Simulation summary

- La3Rh5B3 [#25]: r²SCAN mismatch between the occupied parts of the Rh d band and the copper d band 0.30 eV